Simulation summary

compound	symmetry	functional	result
Mn2Co4Zn2C	I4/mmm	r2SCAN	average Bader charge of Mn 0.61 e; average Bader charge of Co 0.00 e; average Bader charge of Zn 0.04 e; average Bader charge of C -1.29 e
C2H18MgN2O12S2	P-1	r2SCAN+rVV10	average Bader charge of N -1.17 e; average Bader charge of H 0.47 e; average Bader charge of Mg 1.79 e; average Bader charge of C 0.31 e; average Bader charge of S 4.07 e; average Bader charge of O -1.40 e
CsRbNpBr$_6$	P$\bar{3}$1c	r2SCAN+U	average Bader charge of Cs 0.88 e; average Bader charge of Rb 0.88 e; average Bader charge of Np 2.19 e; average Bader charge of Br -0.66 e
RbPbYCl$_6$	P$\bar{3}$1c	r2SCAN+rVV10	average Bader charge of Rb 0.88 e; average Bader charge of Pb 1.35 e; average Bader charge of Y 2.18 e; average Bader charge of Cl -0.74 e
AgPtSbO$_6$	P$\bar{3}$1c	r2SCAN	average Bader charge of Ag 1.20 e; average Bader charge of Pt 1.78 e; average Bader charge of Sb 2.99 e; average Bader charge of O -1.00 e
Hf$_6$RuAs$_2$	P$\bar{6}$2m	r2SCAN	average Bader charge of Hf 1.03 e; average Bader charge of Ru -2.42 e; average Bader charge of As -1.87 e
NiGa$_2$CrO$_6$	C2/c	r2SCAN+U	average Bader charge of Ni 1.37 e; average Bader charge of Ga 1.94 e; average Bader charge of Cr 2.10 e; average Bader charge of O -1.22 e
KNaLaBiO$_5$	P4/nmm	r2SCAN	average Bader charge of K 0.86 e; average Bader charge of Na 0.88 e; average Bader charge of La 2.19 e; average Bader charge of Bi 2.42 e; average Bader charge of O -1.27 e
Cu3RhF8	P1	r2SCAN+U	average Bader charge of Cu 1.24 e; average Bader charge of Rh 1.65 e; average Bader charge of F -0.67 e
Ga3O3(PO4)	R3m	r2SCAN	average Bader charge of Ga 2.04 e; average Bader charge of P 3.92 e; average Bader charge of O -1.43 e
Tl$_2$GeF$_4$	Fmm2	r2SCAN	average Bader charge of Tl 0.85 e; average Bader charge of Ge 1.47 e; average Bader charge of F -0.79 e
LuTa$_3$O$_9$	Pnma	r2SCAN	average Bader charge of Lu 2.29 e; average Bader charge of Ta 3.05 e; average Bader charge of O -1.27 e